GaAl₂B₃N₆ (P3m1, trigonal) | r²SCAN+rVV10 | density of states within about 0.4 eV of the Fermi level 0.038 states/eV per atom
TiCrAlC (P-3m1), P3m1 order with 17% unlike pairs | LDA | density of states within about 0.4 eV of the Fermi level 0.691 states/eV per atom
MnOF (Pnma), -1.5% biaxial strain in the (100) plane | rev-vdW-DF2 | density of states within about 0.4 eV of the Fermi level 0.213 states/eV per atom | spin polarisation near the Fermi level 98.03 % | largest spin moment on one atom 3.696 μB | energy relative to the unstrained cell 4.695 meV/atom | mean in-plane stress, positive in tension -4.126 GPa
VO₂ (I4/m, tetragonal) | LDA (remark: doubtful: the average over energy may be far from the value at the Fermi level itself, and can even change the other way) | density of states within about 0.4 eV of the Fermi level 0.505 states/eV per atom | spin polarisation near the Fermi level 85.20 %
W₂Re₂S₃Se₅ (P3m1, trigonal) | PBE | density of states within about 0.4 eV of the Fermi level 0.447 states/eV per atom
zeta-Mn₂N (Pbcn, orthorhombic), -1.2% [001] uniaxial strain | PW91 | density of states within about 0.4 eV of the Fermi level 0.909 states/eV per atom | spin polarisation near the Fermi level 5.93 % | largest spin moment on one atom 1.913 μB [experiment: unstrained Mn2N (orthorhombic, Pbcn): ordered moment = 1.6 μB (for Mn, 120 K)]
RuVIr₂Si₈ (P2/m, monoclinic), at 2.5 gigapascals | PBE | density of states within about 0.4 eV of the Fermi level 0.496 states/eV per atom
Co3CdN (Pm-3m), spins ferromagnetic | PBEsol | density of states within about 0.4 eV of the Fermi level 0.981 states/eV per atom | spin polarisation near the Fermi level -44.72 % | largest spin moment on one atom 1.026 μB
Ta₃MoO₈ (Immm, orthorhombic), at 20 gigapascals | PBEsol | density of states within about 0.4 eV of the Fermi level 0.375 states/eV per atom | spin polarisation near the Fermi level -4.55 %
Zr₂HfSnTe₈ (P2/m, monoclinic) | r2SCAN | density of states within about 0.4 eV of the Fermi level 0.363 states/eV per atom
Be₁₂Co (I4/mmm, tetragonal) | PBE | density of states within about 0.4 eV of the Fermi level 0.157 states/eV per atom
WMoB₄ (P-6m2, hexagonal) | WC | density of states within about 0.4 eV of the Fermi level 0.274 states/eV per atom
AuCuSn₂ (P-3m1, trigonal), (0001) plane strained biaxially by +3% | RPBE | density of states within about 0.4 eV of the Fermi level 0.386 states/eV per atom | energy relative to the unstrained cell 14.57 meV/atom | mean in-plane stress, positive in tension 3.256 GPa
ZrTa7Si8 (Pmmm) | PBE | density of states within about 0.4 eV of the Fermi level 0.428 states/eV per atom
Ta₂NbMoSe₈ (Imm2, orthorhombic), (010) plane strained biaxially by +3.6% | optB88-vdW (remark: doubtful) | density of states within about 0.4 eV of the Fermi level 0.595 states/eV per atom
SrScCu₁₀ (P6/mmm, hexagonal) | optB88-vdW | density of states within about 0.4 eV of the Fermi level 0.514 states/eV per atom
ScB₃N₄ (Imm2, orthorhombic), at the lattice parameters of AlB₃N₄ | LDA | density of states within about 0.4 eV of the Fermi level 0.093 states/eV per atom
YCu4Al8 (I4/mmm) | r2SCAN | density of states within about 0.4 eV of the Fermi level 0.242 states/eV per atom
Pb₂CGe (Cm, monoclinic), (100) in-plane biaxial strain of -3%, no out-of-plane cell relaxation | r2SCAN (remark: doubtful) | density of states within about 0.4 eV of the Fermi level 0.297 states/eV per atom
alpha-Sn (Fd-3m), at 0.5 GPa | LDA | density of states within about 0.4 eV of the Fermi level 0.074 states/eV per atom
Al₄Zr₃C₆ (R-3m, rhombohedral) | PBE | density of states within about 0.4 eV of the Fermi level 0.154 states/eV per atom
MoRu₁₁ (R32, rhombohedral), +0.5% [1-100] uniaxial strain | vdW-DF | density of states within about 0.4 eV of the Fermi level 0.924 states/eV per atom
Hf₃Ta₃Al₆C₁₀ (P3m1, trigonal), at 10 gigapascals | PBEsol | density of states within about 0.4 eV of the Fermi level 0.187 states/eV per atom
TiRuNi₂Si₈ (Cmmm, orthorhombic), at 8 gigapascals | PBEsol | density of states within about 0.4 eV of the Fermi level 0.297 states/eV per atom
V₅B₂Si (I4/mcm, tetragonal), -1% [110] uniaxial strain | r2SCAN | density of states within about 0.4 eV of the Fermi level 0.396 states/eV per atom | energy relative to the unstrained cell 1.496 meV/atom | uniaxial stress, positive in tension -4.359 GPa
TaW₃S₈ (Pmm2, orthorhombic), (010) plane strained biaxially by -1% | LDA | density of states within about 0.4 eV of the Fermi level 0.254 states/eV per atom
TiVO4 (Pc), -0.75% uniaxial strain along [010] | PBEsol | density of states within about 0.4 eV of the Fermi level 0.378 states/eV per atom | spin polarisation near the Fermi level 82.62 % | largest spin moment on one atom 0.713 μB | energy relative to the unstrained cell 0.235 meV/atom | uniaxial stress, positive in tension -1.017 GPa
As₂InB₃N₆ (P3m1, trigonal), at 8 gigapascals | LDA | density of states within about 0.4 eV of the Fermi level 0.248 states/eV per atom
AuIn (P3m1) | PBE | density of states within about 0.4 eV of the Fermi level 0.343 states/eV per atom
AuPdSn₂ (P-31m, trigonal) | LDA (remark: doubtful) | density of states within about 0.4 eV of the Fermi level 0.368 states/eV per atom
Ge₂Si₄C (Cm, monoclinic) | LDA | density of states within about 0.4 eV of the Fermi level 0.071 states/eV per atom
Ta₈CN₇ (Pm, monoclinic), +1.5% [100] uniaxial strain | PBEsol | density of states within about 0.4 eV of the Fermi level 0.296 states/eV per atom | energy relative to the unstrained cell 2.164 meV/atom | uniaxial stress, positive in tension 3.610 GPa